First-principles data

formula; space group; case; theory; result; expt.
Mg4HfN4; I-4; -; DFT (r2SCAN); energy of formation -0.98 eV per atom; -
BaCuScS3; Cmcm; -; perturbation theory (r2SCAN); electronic permittivity, as AMSET was given it 6.9; -
Fe8Al18Si5; R-3; -; DD-r2SCANH; calculated band gap 0.33 eV; -
Mg2SeS; R3m; temperature: 300, grain: 20; Boltzmann equation in PET-MAD, on a structure that the potential relaxed and DFT didn't; "share of the lattice thermal conductivity that is tunnelling between modes at 300 K by the Boltzmann equation in a learned potential 0.56 %; share of the heat-carrying phonons' scattering that is by four-phonon collisions at 300 K by the Boltzmann equation in a learned potential 10.8 %; free path beyond which half of the heat is carried at 300 K by the Boltzmann equation in a learned potential 76.4 nm; lattice thermal conductivity along a at 300 K by the Boltzmann equation in a learned potential 23.43 W/(m K); lattice thermal conductivity along b at 300 K by the Boltzmann equation in a learned potential 23.43 W/(m K); lattice thermal conductivity along c at 300 K by the Boltzmann equation in a learned potential 15.70 W/(m K)"; -
AlP; P42/mnm; -; r2SCAN+rVV10; energy of formation -0.65 eV per atom; AlP (F-43m): formation enthalpy -166.5 kJ/mol, or -0.8628 eV/atom (single crystal, 298 K)
Ca2NiN2; I4/mmm; -; DFT (r2SCAN); "shear modulus 54 GPa; Young's modulus 135 GPa"; -
CuAg2Ge2Si3P6; I-42m; -; hybrid DFT (HSE06); calculated least direct gap 0.89 eV; -
WTe2; P63/mmc; carriers: holes; a model fitted to full electron-phonon transport (PBEsol, on bands fitted to HSE06's, with spin-orbit coupling); best power factor with holes, as a mean over directions, by a model fitted to full matrix elements 46 μW/(cm K²); -
CsW2(NO2)F14(01-1) surface; P-1; -; r2SCAN+rVV10; surface energy 0.19 J/m²; -
CaV2O5; Pmmn; -; r2SCAN+U; energy of formation -2.81 eV per atom; -
LiAuGe2Cl6; P1; -; DFT (r2SCAN); "highest vibration at Γ, without the longitudinal shift 400 cm⁻¹; scattering efficiency of the strongest Raman line between 120 and 400 cm⁻¹ 186.9 10⁻⁹ per cm and steradian; share of the strongest Raman line between 120 and 400 cm⁻¹ in the spectrum's area 13 %; scattering efficiency of all the Raman lines between 120 and 400 cm⁻¹, longitudinal ones aside 836.6 10⁻⁹ per cm and steradian"; -
Y2ScN2Cl; P63/mmc; -; r2SCAN, from the Fermi surface; mean plasma frequency 2.73 eV; -